First-principles data

SevenNet-0 (machine-learned potential) predicts that Zn₂ScAl₃O₈ (R-3m, no. 166) has an arithmetic mean of the Voigt and Reuss shear moduli of 81.45 GPa, an E_Hill of 211.1 GPa, a C11 of 292.6 GPa, a C12 of 111.8 GPa, a C13 of 102.5 GPa and a C33 of 335.3 GPa.